DFT results

[r²SCAN+rVV10] Se vacancy with added F near the interface of h-BN on monolayer WSe2, 1.6 Å from interface 1, on the WSe2 monolayer side (remark: one site in one model; includes a wider rearrangement of the stack; not checked against measurements): binding energy (positive if bound) relative to interstitial F 0.1 Å into the monolayer WSe2 (Fermi level at the VBM of monolayer WSe2) = 2.97 eV, binding energy (positive if bound) relative to interstitial F 0.1 Å into the monolayer WSe2 (Fermi level at mid-gap of monolayer WSe2) = 1.59 eV, binding energy (positive if bound) relative to interstitial F 0.1 Å into the monolayer WSe2 (Fermi level at the CBM of monolayer WSe2) = 0.69 eV